Computed values

face-centered cubic nickel
functional: DFT (PBEsol)
elastic Debye temperature: 511.4 K
experiment: Debye temperature 450 K (calorimetric, low-temperature limit)

Sn2SiGe3N8 (Cm)
functional: PET-OMAD-S (machine-learned potential)
elastic Debye temperature: 691.4 K